- Gd3Ag3Si2Ge [P-62m]: PBEsol+SOC density of states within about 0.2 eV of the Fermi level 0.184 states/eV per atom, largest spin moment on one atom 6.768 μB, largest orbital moment on one atom, in size 0.038 μB
- Zr8In4Cd3Ga [I4/mmm, #139], -1% [001] uniaxial strain: rMS-RPBEl density of states within about 0.4 eV of the Fermi level 0.717 states/eV per atom
- LaTa2Si2 [I4/mmm, #139]: PET-OMAD-S (machine-learned potential) lowest optical phonon at the zone centre (negative if imaginary) 117.3 cm⁻¹
- Ir7In [Fm-3m, #225], same cell size and shape as Pt7In: rSCAN (remark: doubtful) density of states within about 0.2 eV of the Fermi level 0.787 states/eV per atom